First-principles data

Y2BiO2 (space group I4/mmm), biaxially strained by -0.75% in the (001) plane by PET-OMAD-S (machine-learned potential) -> frequency of the lowest Γ-point optical mode (negative values denote imaginary frequencies) 60.28 cm⁻¹
Y4MnCuTi2O12 (space group P-1), biaxially strained by -4.5% in the (001) plane by MACE-MPA-0 (machine-learned potential) -> average volume per atom 11.5 Å^3/atom
In2Al5N7 (space group I-4m2) by DFT (PBE) -> computed Eg 1.78 eV
Li7SbO6 (space group R3), shear strain of +1.2% between the [1-100] and [11-20] directions by PET-OMAD-S+D3(BJ) (machine-learned potential) -> E(ε) − E(0) 0.245 meV atom⁻¹, τ 0.683 GPa
Sn2GeC (space group P-4m2) by DFT (PBEsol) -> average volume per atom 21.6 Å^3/atom
InCuO (space group Cmme) by MACE-MPA-0 (machine-learned potential) -> average volume per atom 17.7 Å^3/atom
FePtNi6 (space group Cmcm) by DFT (r2SCAN) -> D(E) averaged from about 0.4 eV below to about 0.4 eV above EF 0.871 states/eV per atom, degree of spin polarisation around EF -64.55 %, largest single-site spin moment (m_max) 3.168 Bohr magnetons
TiGeO4 (space group Cmmm) by DFT (PBEsol) -> average volume per atom 9.9 Å^3/atom
Li12Sc4SO11 (space group Amm2) by r2SCAN+rVV10 -> average volume per atom 11.6 Å^3/atom
InAlN2 (space group P3m1), at 4.5 GPa by DFT (PBE) -> frequency of the lowest Γ-point optical mode (negative values denote imaginary frequencies) 141.2 cm⁻¹
Ba3ZrTi2O9 (space group Pmm2), uniaxial [001] strain of +1% by DFT (r2SCAN) -> computed Eg (direct) 3.019 eV
GaAl3AsSb3 (space group Cm), +2% biaxial (100) strain at constant perpendicular cell length by GLLB-SC -> electron band mass 0.07 mₑ